We ran DFT (PBE) on Sn4Si3GeO16 in Pmm2 and found that its atomic volume is 11 Å^3/atom. We ran RPBE on GeSiN2O (010) in Cm (7.5 Å slab) and found that its valence band maximum below the vacuum level is 6.2 eV. We ran PET-OMat-S (machine-learned potential) on a neutral antimony self-interstitial in GaAl3Sb2As2 in Amm2 (32-atom cell, μ_i = μ_i(pure element)) and found that its formation enthalpy is 3.0 eV. When CoB (010) in Cmcm (14.3 Å slab) is calculated with DFT (PBEsol), the mean NN distance is 1.947 angstrom, the vertical distance between the film's topmost and bottommost nuclei is 12.62 angstrom and the smallest interatomic separation is 1.842 angstrom.